Calculated properties

## Sn<sub>3</sub>Ni<sub>2</sub>(10-11) slab (R-3c, #167), 10.5 Å thick
DFT-LDA results
average DOS within approximately ±0.2 eV of the Fermi level: 0.542 states/eV per atom